Computed values

At the RPBE//rev-vdW-DF2 level, the reaction Al(C2H5)(Cp)* → Al(Cp)* + C2H5* on Al-terminated D023-ZrAl3(110) (remark: this method puts whole depositions too far uphill) shows an energy change of the surface reaction, each species adsorbed on its own of -0.37 eV. At the rev-vdW-DF2 level, the band of the Si-O stretch of OH bonded to Si (the 3rd highest in wavenumber of 3 such; 2 modes per cell) at the reacting site after the step O-SiHCl2* + H2O → O-SiHCl(OH)* + HCl (earlier: SiHCl3 binds at O-H and loses Cl as HCl) on amorphous SiO2 with 4.1 OH per nm² (1.5 nm² cell) (remark: such values missed their lab check in r2SCAN+rVV10; one small patch, and a learned potential made the glass; the product may have lower forms) shows an intensity-weighted ⟨ν̃_harm⟩ of 893 1/cm. According to HSE06 on r²SCAN geometries, an O atom (bonded to 1 In and 3 Zn; 3.24 Å from the defect) at interstitial H (charge -1; as H on metal; nearest metals Zn at 1.8 Å, In at 2.0 Å, Zn at 2.8 Å, Zn at 3.0 Å and In at 3.0 Å) in amorphous InZnO_x (In/Zn = 1/2) (remark: such values missed their lab check; a learned potential made the glass; usually not the lowest form at this charge) has an electric quadrupole coupling constant C_Q of the O-17 nucleus of -1.83 MHz. According to harmonic transition-state theory on r²SCAN+rVV10//rev-vdW-DF2, the reaction CH3CH2OH* → CH3CH2O* + H* on Ir(111) precovered with 2.5 Me-amd per nm² (1.61 nm² cell, Me-amd: N,N'-dimethylacetamidinate) (remark: the same calculation in rev-vdW-DF2 missed its lab check on clean surfaces' barriers; any barrier to entering the layer is left out) has a log10 of the probability of reaction per impinging gas molecule at 300 °C, provided the layer does not block it of -1.0. According to r²SCAN+rVV10, the reaction PH* → P* + H* (decomposition of an adsorbed fragment; the group's H moves to a surface Ge atom that is bonded to its site) bridging neighbouring atoms of two dimers in one row (Ge and Ge) on otherwise clean Ge(001)-(2×1) surface (2.56 nm² simulation cell) (remark: not checked against measurements; other bonds change too; the surface rearranged as it relaxed) has a reaction energy of 0.09 eV. According to HSE06 (partly with r²SCAN force constants) + T-matrix and Boltzmann transport, interstitial Ni in alpha-Ga2O3 (R-3c) (charge +2, 2 unpaired electrons, no free-carrier scattering, 1e20 defects/cm³) (remark: the same calculation in r2SCAN missed its lab check on dopants that give free carriers; the defect's scattering is probably a little low; leaves out scattering by the defect's spin or reorientation) has a ⟨τph-def⁻¹⟩ at 1.5 THz (IFC perturbation only) of 5.0 ns⁻¹, a ⟨τph-def⁻¹⟩ at 2 THz (IFC perturbation only) of 18 ns⁻¹, a ⟨τph-def⁻¹⟩ at 3 THz (IFC perturbation only) of 130 ns⁻¹, a ⟨τph-def⁻¹⟩ at 4 THz (IFC perturbation only) of 150 ns⁻¹, a ⟨τph-def⁻¹⟩ at 6 THz (IFC perturbation only) of 110 ns⁻¹ and a ⟨τph-def⁻¹⟩ at 8 THz (IFC perturbation only) of 190 ns⁻¹. According to r2SCAN, O diffusion along the coincidence interface of Rh(111) with Si-terminated 3C-SiC(111) (matched at 4:3 surface cells, rotated by 30°, SiC strained by 0.7% and 0.7%) (remark: this method missed its lab check; an idealized interface) has a total activation energy for diffusion along [-101] of 1.93 eV, a total activation energy for diffusion along [1-21] of 1.93 eV, an activation energy in the easiest direction minus the bulk value of 0.40 eV and an activation energy in the easiest direction minus the bulk value, plus the segregation energy of -1.52 eV. At the PBE0-D3(BJ)/SMD//B3LYP-D4 level, the Si–N bond-breaking reaction of Si(NHSiH3)(NH2)2-NHSiH3 (a cluster representing silicon nitride) with HF and H3PO4 in water (associative mechanism, 3 additional explicit waters, preformed etchant complex at 1 mol/L) (remark: this method missed its lab check; probably overstates the barrier, as another protonated group would leave first; ωB97M-V's Si-N barriers are far below those from measured etch rates) shows an effective activation Gibbs energy at 25 °C (maximum rise above the lowest preceding minimum, reactants included) of 42.7 kJ/mol and a base-10 logarithm of the per-bond Eyring rate in s⁻¹ at 25 °C and a pre-associated etchant concentration of 1 mol L⁻¹ of 5.3.